Crystal, Symmetry, System, Theory, Remark, Result
N2H4* decomposition to 2 NH2* on the (10-15) surface of ruthenium already carrying 1.8 cyclopentadienyl (Cp) groups per square nanometer, -, 1.69 nm² cell, RPBE//rev-vdW-DF2, not checked against measurements, "reaction energy relative to isolated adsorbed species, without coadsorbate interactions -2.59 eV"
wurtzite ZnO with Li on 16.7% of the cation sites and Ga on 16.7% of the cation sites, -, "stress-free, one quasi-random Zn32Li8Ga8O48 cell", LDA, not checked against measurements, cell parameter a 3.167 Å; c-axis lattice parameter 5.083 Å
the reaction Ni(Cp)* + H* → Ni* + CpH* on Ni/Si-terminated NiSi(010) (axes b < a < c), -, -, RPBE//rev-vdW-DF2, "the surface itself rearranges; the saddle is only one stage's, and another may be higher; DFT didn't follow the whole path", E_act vs. separately adsorbed reactants 0.86 eV
amorphous In-Ga-Zn oxide (In:Ga:Zn = 1:4:1), -, "O atom (bonded to 2 Ga and 1 Zn; 3.50 Å from the defect) at interstitial H (charge +1; as a hydroxyl; nearest metals Ga at 2.3 Å, In at 2.8 Å, Ga at 3.0 Å, Zn at 3.1 Å and Ga at 3.2 Å)", r²SCAN, "not checked against measurements; a learned potential made the glass; includes a lasting rearrangement of the glass; without the cell's charged background, about 0.2 eV higher per unit of positive charge; with the core hole its sign may differ", initial-state contribution to the O 1s binding energy shift from the average over O atoms in the defect-free film -0.16 eV; initial-state O 1s core-level binding energy shift relative to the same atom in the defect-free structure -0.24 eV
"acetylacetone (enol) adsorbed on Ge(110), with one H on each top Ge atom", -, "coverage 0.74 per nm², intact", r²SCAN+rVV10, -, net atoms-in-molecules (Bader) charge on the adsorbate -0.02 e; VL shift upon adsorption -0.28 eV
"N-doped amorphous Ga-Zn-O (one N_O, Ga:Zn = 2:1)", -, "charge 0, with N bonded to Ga at 1.89 Å, Zn at 1.96 Å, Ga at 2.01 Å", r²SCAN, a learned potential made the glass, atoms-in-molecules (AIM) charge on that nitrogen atom -1.13 e
one S atom on free-standing monolayer 1H-WS2 with one S vacancy in the upper face, -, where it lands from above, r²SCAN+rVV10, -, perpendicular height above the median plane of the sheet 1.56 Å; S magnetic moment integrated in the PAW sphere 0.00 μB; minimum S(guest)–W(sheet) distance 2.41 Å; maximum displacement d_max of any atom in the sheet 0.14 Å; net spin magnetisation 0.00 μB
"amorphous multicomponent oxide with In, Ga and Zn cations in a mole ratio of 4:1:1", -, "O atom (neighbours Ga at 1.88 Å (which has 4 O), Ga at 1.98 Å (4 O), Zn at 2.10 Å (4 O), In at 2.18 Å (5 O); 2.41 Å from the defect) at an O vacancy holding one H (charge +1; as H on metal; the missing O was bonded to 2 In, 1 Ga and 1 Zn; nearest metals Ga at 1.6 Å, Zn at 2.1 Å, In at 2.4 Å, In at 2.5 Å and Ga at 3.2 Å)", r²SCAN, "not checked against measurements; a learned potential made the glass; without the cell's charged background, about 0.2 eV higher per unit of positive charge; with the core hole its sign may differ", initial-state contribution to the O 1s binding energy shift from the average over O atoms in the defect-free film 1.00 eV; initial-state O 1s core-level binding energy shift relative to the same atom in the defect-free structure 0.48 eV
fluorite calcium fluoride, -, "F–Na defect pair (F_i–Na_Ca), in its lowest form at each charge", r²SCAN, one charge would lose its carrier to a band; not checked against measurements, "donor level (+/0) above E_v -0.12 eV; pressure dependence of the (+1/0) level above E_V, d(E_T − E_V)/dP -13 meV/GPa; ∂(E_CBM − ε(+1/0))/∂P 80 meV/GPa"
aqueous-phase silicon–nitrogen bond hydrolysis assisted by H3PO4 in silicon nitride modeled as the Si(NH2)(OH)2-NHSiH3 cluster, -, "3 further explicit waters, etchant at 1 mol/L, associative path", ωB97M-V/SMD//B3LYP-D4, this method missed its lab check; another of the molecules may react from a side branch more easily; ωB97M-V's Si-N barriers are far below those from measured etch rates, continuum solvation component of the Gibbs free energy barrier at 25 °C -43.4 kJ/mol; ZPE contribution to ΔG‡ at 25 °C 2.2 kJ/mol; ΔH_therm contribution to ΔG‡(25 °C) -2.7 kJ/mol; −TΔ‡S (25 °C) 6.6 kJ/mol
molybdenum, "Im-3m, #229", dissolved Os, PBEsol on r²SCAN geometries, the same calculation in r2SCAN missed its lab check on differences between solutes, "equilibrium activation enthalpy of vacancy-assisted diffusion, with its most stable site as the zero of energy 3.84 eV"
vanadium disilicide, "P6_222, #180", B trapped at a vacancy of V, RPBE on rescaled r²SCAN geometries, not checked against measurements, log10 of the vacancy concentration per host atom required to trap 50% of the B at 100 °C -6.5; log10 of the vacancy concentration per host atom required to trap 50% of the B at 400 °C -4.1; log10 of the vacancy concentration per host atom required to trap 50% of the B at 800 °C -3.0
perovskite BaTiO3 with 1 Mg for Ti and 2 La for Ba in 8 formula units, -, "lowest arrangement found, stress-free, space group Cm", PBEsol, not checked against measurements, "lowest Γ-point optical phonon frequency (40-atom cell, no LO-TO splitting) 51 cm^-1; highest optical phonon frequency at q = 0 (40-atom cell, no non-analytical correction) 783 cm^-1"
"NO on hydroxylated m-HfO2(-111) (2.3 terminal OH, 2.3 bridging OH, 2.3 H2O per nm²)", -, "coverage 0.76 per nm², intact", r²SCAN+rVV10, -, net atoms-in-molecules (Bader) charge on the adsorbate -0.05 e; VL shift upon adsorption -0.09 eV; modulus of the adsorbate's Hirshfeld-projected spin magnetic moment 0.92 μB
low-cristobalite SiO2(101) (single-silanol coverage: 4.9 nm⁻²), -, "band of the Hf-O stretch of OH bonded to Hf (mixed with the motion of the slab's own bonds; the highest in wavenumber of 3 such; one mode per cell) at the reacting site before the step Hf-O-H* + TiCl4 → Hf-O-TiCl3* + HCl (earlier: HfCl4 binds at O-H and loses Cl as HCl, then H2O replaces the grafted group's Cl with OH, releasing HCl (three times)), 1.6 nm² cell", rev-vdW-DF2, "such values missed their lab check in r2SCAN+rVV10; less sure, as it couples to atoms that were held", harm. freq. 684 cm^-1
regular Si–Si bond near the relaxed Si0.75Ge0.25(001)/SiO2 interface, -, "0.7 Å into the Si0.75Ge0.25 from interface 2, at a site bonded to 1 O + 3 Si, Fermi level at the VBM of Si0.75Ge0.25", HSE06, one site in one model; not checked against measurements, formation energy of the 0 charge state from the as-built neutral site 0.00 eV
"the aqueous conversion of [Pt(C2H6NO)(H2O)2]⁺ (square planar, singlet, ligand bound by 1 alcohol O and 1 amine N) to [Pt(C2H7NO)(OH)(H2O)2]⁺ (square planar, singlet, ligand bound by 1 amine N, protonated at alcohol O)", -, "balanced by liquid water; ligand, in any protonation state: ethanolamine", ωB97M-V/SMD//B3LYP-D4 with 12 explicit outer waters and a learned potential's vibrations, not checked against measurements; unsure by about 10 kJ/mol, change in standard Gibbs free energy at 25 °C 11.0 kJ/mol
c-indium oxide, -, "Ni-for-In substitution (Ni_In), S6-symmetric In site, charge -1, 2 unpaired electrons, no free-carrier scattering, 1e20 defects/cm³, 300 K, relaxation-time approximation", r²SCAN + T-matrix and Boltzmann transport, this method missed its lab check on dopants that give free carriers; the defect's scattering is probably a little low; leaves out scattering by the defect's spin or reorientation, upper cutoff frequency for 50% of the cumulative phonon thermal conductivity 1.5 THz; mean free path below which phonons carry 50% of the heat 120 nm
hydroxylated hexagonal La2O3(0001) with a surface OH concentration of 10.0 × 10¹⁴ cm⁻², -, "surface O atom (bonded to H and 2 La, and to Zr of the adsorbate; level with the adsorbate-free surface's top heavy atom) beside the adsorbed product of the step O-H* + O-Zr(NMe2)3* → (O)2Zr(NMe2)2* + HNMe2 (earlier: Zr(NMe2)4 binds at O-H and loses NMe2 as HNMe2), coverage 0.83 per nm²", r²SCAN on r²SCAN+rVV10 geometries, "one of several forms of this termination; the surface is metastable, as it has a lower form; the product may have lower forms; a little less sure, as it converged slowly", q_Bader(O) with the core hole (hole charge included) -0.84 e
"amorphous multicomponent oxide with In, Ga and Zn cations in a mole ratio of 3:2:1", -, "O atom (bonded to 2 In and 1 Ga at 1.84 to 2.16 Å), defect-free, quenched sample 4", r²SCAN, such values missed their lab check; a learned potential made the glass, oxygen-17 quadrupolar coupling C_Q 3.65 MHz; quadrupolar asymmetry 0.83
reaction HCl* → Cl* + H* on Si-terminated NbSi2(10-12) precovered with 5.2 Cl per nm², -, 1.53 nm² cell, r²SCAN+rVV10//rev-vdW-DF2, the same calculation in rev-vdW-DF2 missed its lab check on clean surfaces' barriers, E_a from the adsorbed reactant 0.29 eV; activation energy of the reverse reaction from the separately adsorbed products 1.40 eV
reaction Rh(EtCp)(cod)* → Rh(cyclo[C(CHCH3)CHCHCHCH])(cod)* + H* on Rh(211), -, "cod: 1,5-cyclooctadiene", optB88-vdW//rev-vdW-DF2, the same calculation in rev-vdW-DF2 missed its lab check, "E_a,app (from the gas-phase reactant) -2.58 eV"
"amorphous multicomponent oxide with In, Ga and Zn cations in a mole ratio of 2:3:1", -, "In atom (bonded to 5 O and 1 H; to 7 O without the defect; 2.06 Å from the defect) at an O vacancy with one H 2.9 Å away (charge -1; as H on metal; the missing O was bonded to 2 In and 2 Ga; the metals nearest to the vacant site are Zn at 0.9 Å, In at 2.2 Å, In at 2.4 Å, Ga at 2.6 Å and Zn at 3.4 Å)", HSE06 on r²SCAN geometries, "such values missed their lab check, which had only other elements; a learned potential made the glass; metals trap two of the electrons, and in HSE06 such forms are almost never as stable as charge +1", ¹¹⁵In NMR quadrupolar coupling parameter C_Q 154 MHz
α-Al2O3, R-3c, "Ga on Al's site next to Zn on Al's site, charge +1, spin 1, about C1 symmetry, nucleus: O with 3 Al at 1.88 to 1.98 Å and 1 Zn at 2.04 Å, 2.63 Å from the atom with the most spin", r²SCAN on HSE06 geometries, "HSE06, which gave the structure, may spread the hole too far", eQV_zz/h at the ¹⁷O nucleus -3.76 MHz; net spin within the atom's Voronoi cell 0.204 electrons